We ran DFT-r2SCAN on La2Au4InSn3 (P-4m2, No. 115) and found that its reflectance at 450 nm is 54 %, its reflectance at 550 nm is 54 %, its reflectance at 633 nm is 57 % and its reflectance at 650 nm is 57 %.
We ran DFT-r2SCAN on Y3Mg3PdGe2 (P-62m, No. 189) and found that its reflectance at 450 nm is 52 %, its reflectance at 550 nm is 48 %, its reflectance at 633 nm is 49 % and its reflectance at 650 nm is 49 %.
When CuAu2Zn4 (R-3m, No. 166) is calculated with DFT-r2SCAN, the reflectance at 450 nm is 53 %, the reflectance at 550 nm is 86 %, the reflectance at 633 nm is 88 % and the reflectance at 650 nm is 88 %.
We ran DFT-r2SCAN on Pd9PtSn2 (P4/mmm) and found that its reflectance at 450 nm is 59 %, its reflectance at 550 nm is 62 %, its reflectance at 633 nm is 65 % and its reflectance at 650 nm is 65 %.
When BaIr3Ga2 (P6/mmm, No. 191) is calculated with DFT-r2SCAN, the reflectance at 450 nm is 51 %, the reflectance at 550 nm is 61 %, the reflectance at 633 nm is 66 % and the reflectance at 650 nm is 66 %.
We ran DFT-r2SCAN on Mn2CoPtN (P4/mmm) and found that its reflectance at 450 nm is 52 %, its reflectance at 550 nm is 52 %, its reflectance at 633 nm is 53 % and its reflectance at 650 nm is 54 %.
When TaMn2Pt (P4/mmm, No. 123) is calculated with DFT-r2SCAN, the reflectance at 450 nm is 56 %, the reflectance at 550 nm is 60 %, the reflectance at 633 nm is 57 % and the reflectance at 650 nm is 57 %.
When AgO (P42/mmc, No. 131) is calculated with DFT-r2SCAN, the reflectance at 450 nm is 32 %, the reflectance at 550 nm is 21 %, the reflectance at 633 nm is 10 % and the reflectance at 650 nm is 7 %.
When Ba4YCu3O9 (Pm-3n) is calculated with DFT-r2SCAN, the reflectance at 450 nm is 12 %, the reflectance at 550 nm is 8 %, the reflectance at 633 nm is 6 % and the reflectance at 650 nm is 6 %.
We ran DFT-r2SCAN on Zr5Pb3Sn (P63/mcm, No. 193) and found that its reflectance at 450 nm is 47 %, its reflectance at 550 nm is 45 %, its reflectance at 633 nm is 51 % and its reflectance at 650 nm is 52 %.
When WMo2Cr (P4mm, No. 99) is calculated with DFT-r2SCAN, the reflectance at 450 nm is 59 %, the reflectance at 550 nm is 60 %, the reflectance at 633 nm is 58 % and the reflectance at 650 nm is 58 %.
When La2TaPt4Ge3 (P-4m2, No. 115) is calculated with DFT-r2SCAN, the reflectance at 450 nm is 48 %, the reflectance at 550 nm is 45 %, the reflectance at 633 nm is 45 % and the reflectance at 650 nm is 45 %.